* InGaZnO$_4$ (amorphous), In atom (bonded to 5 O; 3.24 Å from the defect) at an O vacancy (charge +2; the missing O was bonded to 2 Ga and 1 Zn; nearest metals Ga at 2.1 Å, Zn at 2.2 Å, Ga at 2.6 Å, Zn at 3.0 Å and In at 3.2 Å): r²SCAN (remark: not checked against measurements; a learned potential made the glass; without the cell's charged background, about 0.2 eV higher per unit of positive charge; with the core hole its sign may differ) initial-state In 1s binding-energy shift (relative to its element's mean in the defect-free film) 0.28 eV, initial-state In 1s binding-energy shift (relative to the same atom without the defect) 0.12 eV